1. the gas-phase protolysis SiCl(OH)3 + H2O → Si(OH)4 + HCl: transition-state theory with Eckart tunneling on ωB97M-V//ωB97X-D3(BJ) (remark: this method missed its lab check on rates; part of the path wasn't followed, so the barrier may be higher) log10 of the reaction efficiency k/k_coll at 100 °C in the high-pressure limit -12.2, log10 of the reaction efficiency k/k_coll at 200 °C in the high-pressure limit -10.7, log10 of the reaction efficiency k/k_coll at 300 °C in the high-pressure limit -9.7, log10 of the reaction efficiency k/k_coll at 400 °C in the high-pressure limit -9.0
2. gas-phase reaction of WOF4 with CH3CH(CH3)OH giving WO(CH3CH(CH3)O)F3 and HF: transition-state theory with Eckart tunneling on ωB97M-V//ωB97X-D3(BJ) (remark: this method missed its lab check on rates; overstated, as the saddle lies below the reactants) log10 of the reaction efficiency k/k_coll at 100 °C in the high-pressure limit -4.7, log10 of the reaction efficiency k/k_coll at 200 °C in the high-pressure limit -5.0, log10 of the reaction efficiency k/k_coll at 300 °C in the high-pressure limit -5.1, log10 of the reaction efficiency k/k_coll at 400 °C in the high-pressure limit -5.2
3. vapor-phase conversion of SiH3N(CH3)2 and CF3 into SiH2N(CH3)2 and CHF3 by an abstraction mechanism: transition-state theory with Eckart tunneling on ωB97M-V//ωB97X-D3(BJ) log10 of the reaction efficiency k/k_coll at 100 °C in the high-pressure limit -6.0, log10 of the reaction efficiency k/k_coll at 200 °C in the high-pressure limit -5.8, log10 of the reaction efficiency k/k_coll at 300 °C in the high-pressure limit -5.6, log10 of the reaction efficiency k/k_coll at 400 °C in the high-pressure limit -5.4
4. protonolysis reaction SnClF(g) + HF(g) → SnF2(g) + HCl(g): transition-state theory with Eckart tunneling on ωB97M-V//ωB97X-D3(BJ) (remark: this method missed its lab check on rates; overstated, as the saddle lies below the reactants) log10 of the reaction efficiency k/k_coll at 100 °C in the high-pressure limit -3.1, log10 of the reaction efficiency k/k_coll at 200 °C in the high-pressure limit -3.2, log10 of the reaction efficiency k/k_coll at 300 °C in the high-pressure limit -3.3, log10 of the reaction efficiency k/k_coll at 400 °C in the high-pressure limit -3.3